Computed values

crystal	space group	functional	remark	bulk over shear modulus	longitudinal sound speed [km/s]	transverse sound speed [km/s]	mean sound speed [km/s]	Debye temperature [K]	minimum lattice thermal conductivity [W/(m K)]	experiment
orthorhombic bismuth(III) selenide	-	r²SCAN+rVV10	-	2.20	2.54	1.35	1.51	147	0.31	Bi2Se3 (R-3m): Debye temperature 182 K
Ag5BaS4	P-1	r²SCAN+rVV10	metallic, and in good metals electrons carry most of the heat	2.71	2.86	1.42	1.59	163	0.37	-